{"compound": "orthorhombic Ni4GeB (114) surface", "space_group": "#62", "system": "spin polarisation off", "method": "DFT-r2SCAN", "surface energy [J/m²]": 1.8}
{"compound": "rhombohedral Ba2Sr2MgCdMo2O12 (10-14) surface", "space_group": "#148", "method": "r2SCAN+rVV10", "surface energy [J/m²]": 1.3}
{"compound": "trigonal Mo2N3 (0001) surface", "space_group": "#164", "method": "r2SCAN+rVV10", "surface energy [J/m²]": 1.5}
{"compound": "orthorhombic BaHfW2O6 (131) surface", "space_group": "#38", "method": "DFT-r2SCAN", "remark": "may be polar", "surface energy [J/m²]": 1.5}
{"compound": "Li3OCl", "space_group": "Pm-3m", "system": "(210) surface", "method": "DFT-r2SCAN", "surface energy [J/m²]": 0.7}
{"compound": "Li2BaGeTe4", "space_group": "I-42m", "system": "(310) surface", "method": "r2SCAN+rVV10", "surface energy [J/m²]": 0.5}
{"compound": "monoclinic Al3VO6 (001) surface", "space_group": "#7", "method": "r2SCAN+U", "surface energy [J/m²]": 1.6}
{"compound": "monoclinic AgMgIn2V3O12 (110) surface", "space_group": "#15", "method": "DFT-PBEsol", "surface energy [J/m²]": 0.5}
{"compound": "cubic RhIrP (110) surface", "space_group": "#216", "method": "DFT-r2SCAN", "surface energy [J/m²]": 1.9}
{"compound": "monoclinic Pd5CuAu3In (40-3) surface", "space_group": "#12", "method": "DFT-r2SCAN", "surface energy [J/m²]": 1.2}
{"compound": "orthorhombic LaCrB4 (010) surface", "space_group": "#55", "method": "DFT-r2SCAN", "surface energy [J/m²]": 2.2}
{"compound": "tetragonal SnTe3 (111) surface", "space_group": "#129", "method": "DFT-r2SCAN", "surface energy [J/m²]": 0.2}
{"compound": "monoclinic Ca4HfTi3O12 (010) surface", "space_group": "#14", "method": "DFT-r2SCAN", "surface energy [J/m²]": 1.3}
{"compound": "tetragonal SmFe2Si2 (103) surface", "space_group": "#139", "system": "spin polarisation off", "method": "DFT-r2SCAN", "surface energy [J/m²]": 1.9}
{"compound": "cubic W3Ni2CP (110) surface", "space_group": "#227", "system": "spin polarisation off", "method": "DFT-r2SCAN", "surface energy [J/m²]": 2.8}
{"compound": "monoclinic BaCuGe (110) surface", "space_group": "#12", "method": "DFT-r2SCAN", "surface energy [J/m²]": 0.6}
{"compound": "cubic BaHg (321) surface", "space_group": "#221", "method": "DFT-r2SCAN", "surface energy [J/m²]": 0.5}
{"compound": "Ca3Th3F16", "space_group": "P321", "system": "(11-21) surface", "method": "r2SCAN+rVV10", "remark": "may be polar", "surface energy [J/m²]": 0.7}
{"compound": "tetragonal PbHf2O6 (111) surface", "space_group": "#136", "method": "r2SCAN+rVV10", "remark": "may be polar", "surface energy [J/m²]": 1.6}
{"compound": "hexagonal NbCuAg (11-22) surface", "space_group": "#187", "method": "DFT-r2SCAN", "surface energy [J/m²]": 1.8}
{"compound": "tetragonal Li4RhH4 (101) surface", "space_group": "#87", "method": "DFT-PBEsol", "surface energy [J/m²]": 0.7}
{"compound": "cubic NiPtBe2 (210) surface", "space_group": "#225", "system": "spin polarisation off", "method": "DFT-r2SCAN", "surface energy [J/m²]": 2.3}
{"compound": "hexagonal YTh2 (10-11) surface", "space_group": "#191", "method": "DFT-r2SCAN", "surface energy [J/m²]": 1.2}
{"compound": "orthorhombic CoNi2B (101) surface", "space_group": "#62", "method": "DFT-r2SCAN", "surface energy [J/m²]": 2.4}